## Ga2Al2TeSe5 [No. 8]
r2SCAN+D4 results
remark: doubtful: it includes the strain energy of another functional's geometry
energy of mixing from GaAlSe3 and GaAlTe3 in the Cmc21 structure: 23.35 meV/atom